DFT results

With rVV10, we obtain for trigonal Ge<sub>2</sub>Sc<sub>2</sub>Te<sub>5</sub> in P-3m1 (-2.4% equibiaxial strain in (0001)) a lowest zone-center optical phonon frequency (negative if imaginary) of 34.66 cm-1. Calculations on orthorhombic BCo in Cmcm (under uniaxial strain of +2.4% in the [100] direction) with PET-OMat-S (machine-learned potential) yield a lowest zone-center optical phonon frequency (negative if imaginary) of 174.4 cm-1. With PET-OMat-S+D3(BJ) (machine-learned potential), we obtain for 1T-SnSe2 in P-3m1 (+1.5% uniaxial strain along [11-20]) a strain energy E<sub>s</sub> of 1.043 meV atom⁻¹ and a uniaxial tensile stress (negative in compression) of 0.757 GPa. With PET-OMat-S (machine-learned potential), we obtain for TiNb2TaC4 in P2/m (+2.4% biaxial strain in the (100) plane) a cell volume per atom of 11.4 A^3/atom. With PBE, we obtain for cubic AlCs<sub>2</sub>H<sub>6</sub>Na in Fm-3m a ΔH<sub>f</sub> of -0.23 eV atom⁻¹. Calculations on monoclinic MoS<sub>8</sub>Ta<sub>2</sub>W in Cm (+1.5% shear deformation between [010] and [100]) with PBE+D3(BJ) yield a DOS within ~0.4 eV of E<sub>F</sub> of 0.413 states/eV per atom, a strain energy E<sub>s</sub> of 0.221 meV atom⁻¹ and a shearing stress (τ) of 0.257 GPa. With PBEsol, we obtain for cubic BaPd<sub>2</sub> in Fd-3m (fixed CaPd<sub>2</sub> cell) a bulk modulus B of 155 GPa. Calculations on orthorhombic CGe<sub>2</sub>Si<sub>2</sub>Sn in Imm2 (under biaxial strain of +2.4% in the (001) plane, other dimensions fixed) with PBEsol yield an average nearest-neighbor distance ⟨d<sub>NN</sub>⟩ of 2.264 Å, a shortest Si nearest-neighbour distance of 2.069 Å and a longest Si–neighbour distance in the first coordination sphere of 2.392 Å. Calculations on a freestanding sheet of ordered Zn<sub>0.5</sub>Hg<sub>0.5</sub>Br<sub>2</sub> with HSE06@PBE yield an electron affinity χ of 4.29 eV. With PBE+D3(BJ), we obtain for triclinic ordered ZrBr<sub>2.5</sub>Cl<sub>1.5</sub> in P1 (+2.4% equibiaxial strain in (010)) a strain energy E<sub>s</sub> of 2.784 meV atom⁻¹ and a mean in-plane stress (negative in compression) of 0.640 GPa. Calculations on tetragonal BCaNSi in P4/nmm with PBEsol yield a theoretical density of 3.094 g/cm^3, an average nearest-neighbor distance ⟨d<sub>NN</sub>⟩ of 1.849 Å, a lattice parameter a of 3.561 Å, a cell parameter along the c axis of 7.872 Å and an average distance from the Si site to its 8 nearest neighbors of 2.373 Å. Calculations on orthorhombic KO<sub>3</sub>Sb in Pnma (-1.2% equibiaxial strain in (100)) with PBE+D3 (remark: doubtful: the gap is so narrow that the bands may be crossed or inverted) yield a calculated E<sub>g</sub>^dir of 0.074 eV.